ZnAlAsS [Pmm2] by r2SCAN meta-GGA -> ρ 3.90 g/cm³, decomposition energy ΔE_d (compound minus competing phases) 45 meV per atom, crystal binding energy relative to isolated atoms 3.48 eV atom⁻¹